DFT results

| Crystal | Symmetry | Method | Result |
|---|---|---|---|
| RbAgRhF6 | P312 | r2SCAN | electrons per atom (filled shells, F 2p) 5.6; band centre from the valence band top (filled shells, F 2p) -4.04 eV |
| MnFr2Br4 | P2_1/m | r2SCAN+U+rVV10 | electrons per atom (filled shells, Mn 3d) 5.2; band centre from the valence band top (filled shells, Mn 3d) -2.80 eV; electrons per atom (filled shells, Br 4p) 5.7; band centre from the valence band top (filled shells, Br 4p) -1.38 eV |
| Mo2CaO4 | Pmmn | r2SCAN+U | electrons per atom (filled shells, Mo 4d) 4.1; band centre from the valence band top (filled shells, Mo 4d) -3.06 eV; electrons per atom (filled shells, O 2p) 5.1; band centre from the valence band top (filled shells, O 2p) -4.04 eV |
| Na2O2·8H2O | C2/c | r2SCAN+rVV10 | electrons per atom (filled shells, O 2p) 4.9; band centre from the valence band top (filled shells, O 2p) -4.17 eV; electrons per atom (filled shells, H 1s) 0.4; band centre from the valence band top (filled shells, H 1s) -7.54 eV |
| NiRu4Ir5 | P4/mmm | r2SCAN | electrons per atom (filled shells, Ni 3d) 8.7; band centre from the Fermi level (filled shells, Ni 3d) -2.01 eV; electrons per atom (filled shells, Ru 4d) 7.2; band centre from the Fermi level (filled shells, Ru 4d) -3.34 eV; electrons per atom (filled shells, Ir 5d) 7.8; band centre from the Fermi level (filled shells, Ir 5d) -3.83 eV |
| Cs3Ca2PaO6 | C2/m | r2SCAN | electrons per atom (filled shells, Cs 5p) 5.9; band centre from the valence band top (filled shells, Cs 5p) -8.00 eV; electrons per atom (filled shells, Pa 6d) 1.7; band centre from the valence band top (filled shells, Pa 6d) -2.18 eV; electrons per atom (filled shells, Pa 5f) 1.5; band centre from the valence band top (filled shells, Pa 5f) -1.03 eV |
| C16H26Cu2N4O12 | P-1 | r2SCAN+rVV10 | electrons per atom (filled shells, N 2p) 3.2; band centre from the valence band top (filled shells, N 2p) -4.62 eV; electrons per atom (filled shells, H 1s) 0.6; band centre from the valence band top (filled shells, H 1s) -6.12 eV; electrons per atom (filled shells, Cu 3d) 9.2; band centre from the valence band top (filled shells, Cu 3d) -2.41 eV |
| Tl2Sc2Gd2O | I4/mmm | r2SCAN | electrons per atom (filled shells, Tl 6s) 1.3; band centre from the Fermi level (filled shells, Tl 6s) -7.11 eV; electrons per atom (filled shells, Tl 6p) 2.7; band centre from the Fermi level (filled shells, Tl 6p) -1.55 eV; electrons per atom (filled shells, O 2p) 4.9; band centre from the Fermi level (filled shells, O 2p) -6.18 eV |